Computed values

When Ho on Al's site in Al4B6O15 in R3 (site 9b at 0.02 0.77 0.06) is calculated with r2SCAN with HSE06 band edges, the emission width at 300 K (electron capture at charge +1) is 0.94 eV.
We ran HSE06 on the Zn_Sn-N_O complex in rutile SnO2 in P42/mnm (remark: N_O–Zn_Sn(+5) may not be converged; N_O(+4) may not be converged; the host may rearrange around N_O(+4)) and found that its binding energy (positive if they attract) (N_O(+4) + Zn_Sn(+1) → N_O–Zn_Sn(+5)) is 4.93 eV.
When the C9H4FeN2O4(10-3) surface in P21/c (terminated by O (out of ON), with H, C (out of FeC2ON), half a layer of C4O2H2, FeCON (out of FeC2ON), C2OH, ON, C6H2, N (out of ON) and C2OH beneath) is calculated with r2SCAN+rVV10, the filled surface states above valence top is 0.18 eV and the tensile surface stress averaged over directions is 0.1 N/m.
When a random alloy of GaTe0.25S0.75 in P63/mmc is calculated with HSE06, the calculated band gap is 2.1 eV.
When BaCdCoF6 in P-31c is calculated with r2SCAN+U, the energy above hull is 52 meV/atom and the density is 4.61 g/cm³.
We ran r2SCAN with HSE06 band edges on Zr_i in Th3P4-type Zr3N4 (μ_i fixed by the host's decomposition phases) (remark: further charges may be stable) and found that its formation energy with Fermi level at valence band top (charge +4) is 10.04 eV, its formation energy with Fermi level at valence band top (charge +3) is 11.15 eV, its formation energy with Fermi level at valence band top (charge +2) is 11.98 eV and its formation energy with Fermi level at valence band top (charge +1) is 13.54 eV.
We ran HSE06 on the Nb_W-N_Se complex in 2H-WSe2 and found that its transition level above valence band (0/-1) is 0.36 eV, its transition level below conduction band (0/-1) is 1.09 eV, its transition level above valence band (-1/-2) is 0.84 eV and its transition level below conduction band (-1/-2) is 0.60 eV.
When C on Ga's site next to interstitial H in wurtzite GaN in P63mc is calculated with HSE06 (remark: shallow levels aren't counted), the highest stable charge is 2 e and the lowest stable charge is 0 e.
We ran r2SCAN+rVV10 with HSE06 band edges on N_O in SnHPO4 in P21/c (4e site (0.49, 0.08, 0.77)) (remark: further charges may be stable) and found that its zero phonon line (electron capture at charge 0) is 2.98 eV, its relaxation energy (electron capture at charge 0) is 1.50 eV, its mean phonon energy (electron capture at charge 0) is 73 meV, its classical barrier to nonradiative capture (electron capture at charge 0) is 0.37 eV, its emission peak if radiative (electron capture at charge 0) is 1.48 eV and its emission width at 300 K (electron capture at charge 0) is 0.83 eV.
We ran HSE06 on S vacancy in Er3CuSnS7 in P63 (site 6c at 0.08 0.56 0.25) (remark: further charges may be stable; 4f levels left out) and found that its transition level above valence band (+2/0) is 0.85 eV and its transition level below conduction band (+2/0) is 1.63 eV.
We ran r2SCAN with HSE06 band edges on Sr on Ba's site in BaSr3F8 in Pm-3m (remark: Its formation energy is below zero at every Fermi level, so either the crystal takes up this defect in bulk, or a competing phase that would limit it isn't listed) and found that its transition level above valence band (+1/0) is 1.77 eV and its transition level below conduction band (+1/0) is 6.86 eV.
When the (100) facet of Y2MnSe4 (yttrium manganese selenide) in Fd-3m (terminated by half a layer of Mn, with Y2Se4 beneath, from the bulk band edges) is calculated with HSE06, the electron affinity is 3.9 eV.
We ran r2SCAN on a substitutionally disordered alloy of ZrxSc1−xGe2 (x = 0.25) in Cmcm and found that its volume is 18 Å³ per atom.
We ran r2SCAN with HSE06 band edges on Sb on Sn's site in SrSnTeO6 in P312 (in the growth that favours it most) (remark: further charges may be stable) and found that its formation energy with Fermi level at valence band top (charge +1) is -2.95 eV and its formation energy with Fermi level at valence band top (charge -1) is 5.67 eV.
We ran r2SCAN on the (0001) surface of α-B in R-3m (ending in B over B and B) and found that its outer atoms move out from slab middle (B) is -0.37 Å.
When the FeB2O4(010) surface in P-1 (O-terminated, with B beneath) is calculated with r2SCAN+U, the empty surface states below conduction bottom is 0.19 eV and the tensile surface stress averaged over directions is 0.4 N/m.
When the C8H40N4O16P4(011) surface in P21/c (terminated by H (out of 4 H), with CH2 (out of CH3O2), H (out of HN), half a layer of H, H, C, N (out of HN), HO2 (out of CH3O2), 2 H, H, 3 H (out of 4 H) and CO beneath, from the bulk band edges) is calculated with HSE06, the ionization energy is 7.0 eV.
When interstitial Cd in Cd2ZnSe3 in Imm2 is calculated with HSE06 (remark: further charges may be stable), the transition level above valence band (+2/+1) is 1.64 eV, the transition level below conduction band (+2/+1) is 0.07 eV, the transition level above valence band (+1/0) is 1.69 eV and the transition level below conduction band (+1/0) is 0.02 eV.
When Ca vacancy diffusion in Ca2Ga2O5 (calcium gallium oxide) in Ima2 (ion charge: 2, path: the easiest that leads in all three directions) is calculated with r2SCAN on a learned potential's paths, the migration barrier in all three directions is 1.84 eV.
We ran HSE06 on N on C's site in rhombohedral Al4C3 in R-3m (site 6c at 0 0 0.22) (remark: further charges may be stable) and found that its transition level above valence band (+1/0) is 2.14 eV and its transition level below conduction band (+1/0) is 0.02 eV.
When O vacancy in rhombohedral YOF in R-3m is calculated with r2SCAN with HSE06 band edges (remark: further charges may be stable), the transition level above valence band (-1/-2) is 6.23 eV and the transition level below conduction band (-1/-2) is 0.41 eV.
When P_Al in ordered In0.25Al0.75P in P-43m is calculated with r2SCAN with HSE06 band edges, the zero phonon line (electron capture at charge +2) is 1.24 eV, the relaxation energy (electron capture at charge +2) is 0.27 eV, the mean phonon energy (electron capture at charge +2) is 40 meV, the lower bound on the Huang Rhys factor (electron capture at charge +2) is 6.7, the classical barrier to nonradiative capture (electron capture at charge +2) is 0.89 eV and the emission peak if radiative (electron capture at charge +2) is 0.98 eV.
When the C8H6Br2CdN4(001) surface in Cmcm (Br-terminated, with CdC8N4H6 beneath, from the bulk band edges) is calculated with HSE06, the electron affinity is 4.8 eV.
We ran r2SCAN on NbMnP (niobium manganese phosphide) in Pnma and found that its formation energy is -0.9 eV per atom.